First-principles data

1. anti-K2NiF4-type Ca₄As₂O, -1% uniaxial deformation along [001]: TPSS electron effective mass m* 0.27 m₀